Simulation summary

With DD-r²SCAN, we obtain for Os_Ge in Ge (in its lowest form at each charge) a relaxation volume in charge state -1 with the Fermi level at the valence band maximum of -0.9 Å^3, a V_rel (q = -1, EF = CBM) of -8.6 Å^3, a lower bound over defect orientations of the formation energy change per unit tensile biaxial strain in the (001) plane, charge -1, Fermi level at VBM of -23 meV/%, an upper bound over defect orientations of the formation energy change per unit tensile biaxial strain in the (001) plane, charge -1, Fermi level at VBM of 19 meV/%, a strain derivative of the defect formation energy for uniaxial stress along [110] (tensile strain positive), charge state -1, EF at the VBM, minimum over defect orientations of -38 meV/% and a maximum strain derivative of the defect formation energy over orientations, uniaxial tension along [110], charge state -1, Fermi level at the VBM of 16 meV/%.
Calculations on a Ga atom (bonded to 5 O at 1.86 to 2.02 Å; 2.4 Å from the defect's centre; at the interface) at an O vacancy (charge +2; 0.8 Å into the β-Ga2O3 from the interface) in a stack of a-Al2O3/β-Ga2O3(-201) with HSE06 ΔSCF (remark: atoms' shifts narrowly missed their lab check; one small model of the interface; the glass has partly ordered; includes a wider rearrangement of the stack) yield a defect-induced shift in the Ga 2p binding energy of the same atom of 0.89 eV.
With HSE06 on r²SCAN+rVV10 geometries, we obtain for γ-InSe (R3m) with Cd on 6.25% of the In sites (1.1×10²¹ cm⁻³) (bulk layered crystal, periodic array of neutral dopants, site beside 3 Se and 1 In (in its layer's lower half, along z), at the undoped r2SCAN+rVV10 lattice, site symmetry 3m, no spin-orbit coupling) (remark: not checked against measurements; another form is close in energy, and other methods may prefer it) a cell volume times rms matrix element of the dopant potential between valence states separated by 0.37 Å⁻¹ and lying 0.61 eV from the band edge of 190 eV Å³.
Calculations on the band of the antisymmetric N-H stretch of NH2 bonded to Si (the higher in wavenumber of 2 such; one mode per cell) at the reacting site after the step N-H* + MoO2Cl2 → N-MoO2Cl* + HCl on (NH2 + H)/Si(100)-(2×1) with one pair on every dimer and all pairs oriented alike along the row (1.2 nm² cell) with rev-vdW-DF2 (remark: not checked against measurements; the product may have lower forms) yield an IIR per cell (E ⊥ surface) of 1.0 km/mol.
Calculations on the reaction HF* → F* + H* on Si-terminated TaSi2(10-12) precovered with 19.6 F per nm² (1.53 nm² cell) with optB88-vdW//rev-vdW-DF2 (remark: the same calculation in rev-vdW-DF2 missed its lab check on clean surfaces' barriers; the layer has a lower arrangement that the search missed; the surface itself rearranges; counts from the reactant's rearranged layer; the top may be too high, as its layer is in a higher form than the reactant's; may include a further rebuilding of the surface; a lower path, on which other bonds change too, may exist) yield a TS energy vs. gas-phase reactant of 1.48 eV.
With LAK on r²SCAN geometries, we obtain for an O atom (bonded to 1 In and 3 Zn at 2.04 to 2.14 Å) in non-crystalline In-Zn oxide of metal composition In:Zn = 1:1 (defect-free, quenched sample 6) (remark: such values missed their lab check; a learned potential made the glass) a C_Q(¹⁷O) of -2.32 MHz.
With rev-vdW-DF2, we obtain for SiI3OCH(CH2N(CH3)2)(CH3) on the Ni/Si-terminated NiSi(010) surface (axis convention b < a < c) (remark: the surface itself rearranges) a minimum adsorbate–surface N–Si distance of 2.09 Å, a minimum adsorbate–surface I–Ni distance of 2.69 Å, a max. C-C bond length (adsorbate) of 1.53 Å, a maximum C-N bond length within the adsorbate of 1.51 Å, a d_C–O of the adsorbed species of 1.44 Å and a d_O–Si of the adsorbed species of 1.63 Å.
Calculations on an O atom (bonded to 4 In; 3.95 Å from the defect) at interstitial H (charge -1; as H on metal; nearest metals In at 1.9 Å, In at 2.2 Å, Ga at 2.9 Å, Zn at 2.9 Å and In at 3.1 Å) in amorphous oxide with a metal composition of In:Ga:Zn = 10:1:1 with LAK on r²SCAN geometries (remark: such values missed their lab check; a learned potential made the glass; usually not the lowest form at this charge; the sign means little, as η is near 1) yield a C_Q(¹⁷O) of 0.95 MHz.
Calculations on the band of the bend of CH bonded to two C and Ru (mixed with the C-C stretch of CH bonded to two C and Ru; the highest in wavenumber of 4 such; 2 modes per cell) at the reacting site after the step N-H* + RuCp2 → N-Ru(C5H5)* + CpH on β-Si3N4(0001) (NH2: 6.0 nm⁻², NH: 6.0 nm⁻²) (1.5 nm² cell) with HSE06-D3(BJ) (remark: not checked against measurements; the product may have lower forms) yield an IIR per cell (E ⊥ surface) of 0.8 km/mol.
Calculations on interstitial Ir in α-Al2O3 [R-3c] (charge 0, spin 1/2, about C1 symmetry, nucleus: Ir with 5 O at 2.01 to 2.48 Å and 1 Al at 2.18 Å, part of the defect and with the most spin) with HSE (remark: transition-metal guests' couplings missed their lab check; this charge is never the stable one; much of the isotropic part may be the PAW potential's error; the PAW potential made test molecules' isotropic parts too large; the orbital term is left out, and may be large; the isotropic part lacks core polarization; in a test radical the isotropic part was over 25% off the all-electron value) yield a smallest-magnitude principal value of the ¹⁹³Ir hyperfine tensor of -165 MHz, an intermediate-magnitude principal component of the Ir-193 HFC tensor of -185 MHz and an iridium-193 hyperfine tensor eigenvalue with the largest absolute value of -249 MHz.
With rev-vdW-DF2 on r²SCAN+rVV10 geometries, we obtain for the reaction Si-O + NH3 → Si-NH2 + H-O of one molecule with one Si-O bond in Y2Si2O7 with an amorphous structure (at one 1.65 Å bond picked for a low product, with the attacked Si bonded to 4 O, and the leaving O to 1 Si and 2 Y at angles of 92° and 122° to the bond) (remark: not checked against measurements; a learned potential made the glass; other bonds change too; the search is unsure in glasses with a metal) an initial-state energy (molecule next to the bond) referenced to the free gas and the bare glass of 1.40 eV.
With harmonic transition-state theory on r²SCAN+rVV10//rev-vdW-DF2, we obtain for the splitting of Al(C2H5)3* into Al(C2H5)2* and C2H5* on the aluminum-terminated (110) face of Al3Ti already carrying 10.0 adsorbed chlorine atoms per square nanometer (1.4 nm² cell) (remark: the same calculation in rev-vdW-DF2 missed its lab check on clean surfaces' barriers; the surface itself rearranges; the layer has a lower arrangement that the search missed; may include a further rebuilding of the surface; no saddle was found on the path; may be too fast, as any rise to the separated fragments isn't counted) a 200 °C forward rate constant, log10(k/s⁻¹) of 10.6, a 300 °C forward rate constant, log10(k/s⁻¹) of 11.4 and a 400 °C forward rate constant, log10(k/s⁻¹) of 12.0.
Calculations on the loss of one I atom from adsorbed CH3CH2I to the Mo(110) surface, leaving C2H5* and I*, at a bromine precoverage of 5.3 atoms per nm² (1.12 nm² cell) with harmonic transition-state theory on RPBE//rev-vdW-DF2 (remark: the layer rearranges into a higher form than its reference, and a lower one may exist; the reactant is unbound in this method, so this means little) yield a 200 °C forward rate constant, log10(k/s⁻¹) of 6.9, a 300 °C forward rate constant, log10(k/s⁻¹) of 8.0 and a 400 °C forward rate constant, log10(k/s⁻¹) of 8.7.
With r²SCAN, we obtain for the S_O–Ga_Si pair in alpha-quartz SiO2 [P3221, trigonal] (in its lowest form at each charge) (remark: the supercell may bias an open shell's anisotropy; not checked against measurements) a slope of the defect formation energy versus biaxial strain in the (001) plane (tensile positive) for charge state 0 of -104 meV/%, a dE_f/dε for uniaxial stress ∥ [100] (ε > 0 in tension, q = 0, min. over orientations) of -82 meV/% and a maximum ∂E_form/∂ε over orientations, uniaxial tension along [100] with lateral relaxation, charge state 0 of -5 meV/%.
Calculations on monoclinic (P21/c) ZrO2 with Y on 3.12% of cation sites and H on 1.56% of anion sites (stress-free, one quasi-random Zr31YO63H cell) with HSE (remark: not checked against measurements) yield an average ion-clamped dielectric constant ε∞ of 4.49.
Calculations on a recoiling Al atom in AlSb [F-43m] (bonded to 4 Sb, 144-atom cell at 0 K, kicked about 3° off [-1-1-1], 68° from pointing at a bonded neighbour, on a line that passes 2.3 Å from the Sb atom 4.6 Å ahead) with r²SCAN molecular dynamics (remark: not checked against measurements; may depend on the cell's size, as an interstitial ended nearer an image of its vacancy; from the kinematics of one head-on collision with a free atom) yield a minimum incident H ion energy to transfer the threshold displacement energy (any surviving defect) of 171 eV, a minimum incident He ion energy to transfer the threshold displacement energy (any surviving defect) of 52.7 eV, a minimum incident B ion energy to transfer the threshold displacement energy (any surviving defect) of 29.0 eV, a minimum incident F ion energy to transfer the threshold displacement energy (any surviving defect) of 24.4 eV, a minimum incident Ar ion energy to transfer the threshold displacement energy (any surviving defect) of 24.6 eV and a minimum incident As ion energy to transfer the threshold displacement energy (any surviving defect) of 30.4 eV.
Calculations on an N atom (in CH6AlN2; bonded to H, N and Al; accepting 2 H bonds from N, donating an H bond to N) of the adsorbed product of the step N-AlMe2* + N2H4 → N-AlMe(NHNH2)* + CH4 (earlier: AlMe3 monomer binds at N-H and loses Me as CH4) on AlN(10-10) with one NH2 on each surface Al atom and one H on each surface N atom (coverage 1.08 per nm²) with r²SCAN+rVV10 (remark: the product may have lower forms) yield a d_N-H of 1.02 Å, a length of the N–N bond of 1.45 Å, a d_N-Al of 1.85 Å, a length of the shortest hydrogen bond accepted from N (H to acceptor) of 2.05 Å, a H···acceptor distance of the hydrogen bond donated to N of 2.25 Å and a height above the topmost non-hydrogen atom of the adsorbate-free surface of 0.9 Å.
With a mean-field microkinetic model on r²SCAN+rVV10//rev-vdW-DF2 (worse than guessing on published processes), we obtain for thermal atomic layer deposition of Pt on Pt(111) from PtF6 and CH3CH(CH3)OH, with PtF6 dosed first (doses: 10 Pa for 2 s then 100 Pa for 10 s, with 5 s purges) (remark: this model missed its lab check; no growth of Pt, with solid C favoured; that may be false, as this functional puts deposition too far uphill) a net areal density of Pt atoms added per cycle at 300 °C of 0.00 atoms/nm².
With HSE, we obtain for vanadium (V, which isn't a vacancy) on Mg's site in MgO [Fm-3m] (in its lowest form at each charge) (remark: the supercell may bias an open shell's anisotropy; not checked against measurements) a slope of the defect formation energy versus biaxial strain in the (001) plane (tensile positive) for charge state 0 of -25 meV/% and a strain derivative of the defect formation energy under uniaxial tension along [110], charge state 0 of -12 meV/%.
With r²SCAN, we obtain for one excess Y atom in amorphous carbon hydrogenated to 36 at.% H (charge +1, mean over cells) (remark: the glass is a bond-switching model; an electronic state is unsure) a Bader atomic charge of Y at the migration starting point of 1.96 e, a total magnetic moment in the initial state of migration of 0.0 μ_B, a nearest-neighbor distance of Y in the initial state of migration of 2.29 Å and an elastic strain energy of the glass network at the start of migration of 1.84 eV.
Calculations on Si on In's site next to a vacancy of P in zinc-blende InP [F-43m] (in its lowest form at each charge) with DD-r²SCAN yield an ε(+/0) − Ev of 0.81 eV, a pressure coefficient of ε(+1/0) − EV of -28 meV/GPa and a pressure dependence of the (+1/0) level depth below EC, d(EC − ET)/dP of 116 meV/GPa.
With r²SCAN+rVV10, we obtain for the reaction B-O + HBr → B-Br + H-O of one molecule with one B-O bond in borophosphosilicate glass with three B and two P to 14 Si (modelled as Si28B6P4O75) (at one 1.35 Å bond picked for a low product, with the attacked B bonded to 3 O, and the leaving O to 1 B and 1 Si at an angle of 134° to the bond, at the transition state) (remark: the glass is a bond-switching model; the attacked bond doesn't fully break) a Bader atomic charge Q of the attacked boron centre of 2.43 e, a Bader charge q(O) of the leaving atom of -1.55 e, a Bader charge q of the Br from the incoming molecule of -0.71 e and a transferred-H Bader charge of 0.68 e.
With HSE06 on r²SCAN+rVV10 geometries, we obtain for layered hexagonal (held flat) Al0.75Sc0.25N with O on 6.25% of anion sites and compensating vacancies on 2.08% of cation sites (clamped to the wurtzite phase's (0001) plane at +3% biaxial strain, one quasi-random Al35Sc12N45O3 cell) (remark: this method missed its lab check) a theoretical energy gap (counting any defect levels) of 3.20 eV.
With PBEsol + harmonic transition-state theory on rescaled r²SCAN geometries and vibrations, we obtain for C interstitial migration in W [Pm-3n, cubic] (remark: the same calculation in r2SCAN missed its lab check on diffusivities) a log₁₀ D (D in m²/s) at 100 °C of -17.4, a log₁₀ D (D in m²/s) at 400 °C of -12.6, a log₁₀ D (D in m²/s) at 800 °C of -10.4, an Arrhenius activation energy Ea of diffusion at 400 °C of 0.80 eV and a log10 D0 (D0 in m²/s, T = 400 °C) of -6.6.
With r²SCAN-D4/SMD//B3LYP-D4, we obtain for aqueous Sn-O scission with OH⁻ as the etching species (SnF3-OSn(OH)3 cluster for SnO2) (3 further explicit waters, etchant at 1 mol/L, hydrolysis) (remark: this method missed its lab check; the metal has fewer neighbors than in many solids, so may react far more easily than its film; the metal may hold too few waters; ωB97M-V's barriers on metals are below measured ones; forms with a further bridge, which can be much lower, were left out) an activation free energy at 25 °C (largest rise from the reactants or any earlier minimum) of 73.2 kJ mol⁻¹ and a decadic logarithm of the Eyring–Polanyi rate per bond in s⁻¹ at 25 °C with etchant at 1 mol dm⁻³ of 0.0.
With PBEsol with a finer k-mesh on r²SCAN+rVV10 geometries, we obtain for a ferroelectric Pca2_1 Hf0.5Zr0.5O2(001) film sandwiched between O-terminated IrO2(100) electrodes under short-circuit conditions (8 cation planes thick, ordered alloy, rutile IrO2 strained to fit the film, abrupt single-domain model, polarization counted from cubic fluorite, with 1 O removed for each outermost cation at its top interface, polarized toward the top interface) (remark: the same calculation in HSE06 missed its lab check; some inner layers became tetragonal or distorted; an electrode reconstructed) an electron injection barrier at the electrode from which the polarization points away of 3.09 eV, an n-type SBH (polarization into the interface) of 1.37 eV, a p-type Schottky barrier with polarisation pointing away from the interface of 0.95 eV and a Schottky barrier for holes ΦBp (P toward the contact) of 2.67 eV.
With ωB97X-D3(BJ), we obtain for the gas-phase ligand exchange SiH(CH3)3 + GeH4 → SiH2(CH3)2 + GeH3CH3 a reacting Si-C bond length in reactant 1 of 1.87 Å, a Si–C Mayer bond order in the first reactant (reacting bond) of 1.11, a Hirshfeld charge of Si in the first reactant of 0.36 e, a length of the reacting Ge–H bond in the second reactant of 1.53 Å, a MBO(Ge–H) for the reacting bond in the second reactant of 0.96 and a charge on the germanium centre in the second reactant by Hirshfeld partitioning of 0.24 e.
Calculations on cleavage fracture on (111) planes in niobium carbide NbC [Fm-3m, cubic] (cut between atomic planes 1.29 Å apart, with C outermost on one side and Nb on the other) with RPBE on rescaled r²SCAN geometries (remark: not checked against measurements; may be of another magnetic state) yield a sum of the unrelaxed surface energies of the two cleavage faces (γ1 + γ2) of 8.72 J/m2 and an ideal cleavage strength (rigid separation, estimated at the opening where the r2SCAN stress peaks) of 59.7 GPa.
Calculations on the nearest metal to an H on metal at an O vacancy holding one H (charge -1; with two electrons trapped on metals) in amorphous oxide with a metal composition of In:Ga:Zn = 4:1:1 with LAK ΔSCF on r²SCAN geometries (remark: not checked against measurements; a learned potential made the glass; without the cell's charged background, about 0.2 eV higher per unit of positive charge; most sites may ionize in a larger cell; some sites aren't minima in HSE06; some sites include a lasting rearrangement of the glass; most sites are probably less stable than at charge +1) yield a mean shift in In 3d core-electron binding energy (ΔCEBE) across 13 sites where the atom is indium, measured from that element's average in the defect-free film of -0.03 eV, a lowest shift in In 3d core-electron binding energy (ΔCEBE) among 13 indium sites, measured from the indium mean in the defect-free film of -0.28 eV, an In 3d BE shift vs. the defect-free film's In mean (highest of 13 sites occupied by In) of 0.23 eV, a ΔBE(In 3d) vs. the defect-free film's In mean, avg. of the 4 sites bonded to 4 O + 1 H of 0.01 eV and a ΔBE(In 3d) vs. the defect-free film's In mean, avg. of the 8 sites bonded to 5 O + 1 H of -0.09 eV.
Calculations on the reaction of In(CH3)2F with HF to form In(CH3)F2 and CH4 in the gas phase with PBE0-D3(BJ)//ωB97X-D3(BJ) yield an enthalpy of reaction at 298 K of -74.1 kJ mol⁻¹.
Calculations on polar orthorhombic (Pca21) Hf0.75Zr0.25O2 with Ca on 6.25% of the cation sites and compensating vacancies on 3.12% of the O sites (stress-free, one quasi-random Hf23Zr7Ca2O62 cell, single domain, axis 1 the long one and 3 along the polarization as counted from fluorite) with r²SCAN+rVV10 (remark: not checked against measurements) yield a C11 of 368 GPa, a C22 of 375 GPa, a C33 of 378 GPa, a C23 of 127 GPa, a C13 of 119 GPa and a C12 of 148 GPa.
Calculations on the reaction SiHCl3* → SiHCl2* + Cl* on Si-terminated PtSi(011) (axes b < a < c) precovered with 3.8 CH3 per nm² (1.58 nm² cell) with rev-vdW-DF2 (remark: this method missed its lab check on clean surfaces' barriers; the saddle is mainly another motion than the bond's breaking) yield an energy barrier for the surface reaction from the adsorbed initial state of 0.51 eV, a reverse barrier referenced to the products adsorbed separately of 1.91 eV and a TS energy vs. gas-phase reactant of 0.04 eV.